DFT results

[r²SCAN] CsLuCdSe₃ (space group Cmcm, no. 63): theoretical Kane energy of the transition across the least direct gap = 2.45 eV
[r²SCAN+rVV10] BaSn₂S₅ (space group Fd3̄m, no. 227): theoretical Kane energy of the transition across the least direct gap = 0.00 eV
[r²SCAN] SrInON (space group P63mc): theoretical Kane energy of the transition across the least direct gap = 5.07 eV, theoretical height of the onset of absorption above the band gap = 0.03 eV
[r²SCAN] CdGeO3 ilmenite (space group R-3): theoretical Kane energy of the transition across the least direct gap = 1.38 eV
[r²SCAN] Mo₃Se₂S₄ (space group Amm2, no. 38), gap: HSE06, wavelength: 589, thickness: 500: theoretical Kane energy of the transition across the least direct gap = 2.36 eV
[r²SCAN+rVV10] Rb₃Au₃Sb₂ (space group R3̄m, no. 166): theoretical Kane energy of the transition across the least direct gap = 0.38 eV, theoretical height of the onset of absorption above the band gap = 0.33 eV
[r²SCAN] InHSe₂ (space group Cmc2₁, no. 36): theoretical Kane energy of the transition across the least direct gap = 0.00 eV, theoretical height of the onset of absorption above the band gap = 0.67 eV
[r²SCAN+rVV10] CsSiH₃ (space group P2₁/m, no. 11): theoretical Kane energy of the transition across the least direct gap = 1.06 eV, theoretical height of the onset of absorption above the band gap = 0.23 eV
[r²SCAN+rVV10] RbK₂Se₃ (space group Amm2, no. 38): theoretical Kane energy of the transition across the least direct gap = 0.11 eV
[r²SCAN] KSr2Ca2Ta3S12 (space group I-42d): theoretical Kane energy of the transition across the least direct gap = 0.67 eV
[r²SCAN] YInSe2 (space group R-3m): theoretical Kane energy of the transition across the least direct gap = 0.03 eV, theoretical height of the onset of absorption above the band gap = 0.95 eV
[r²SCAN+rVV10] CaCN₂ (calcium cyanamide) (space group R3̄m, no. 166): theoretical Kane energy of the transition across the least direct gap = 0.00 eV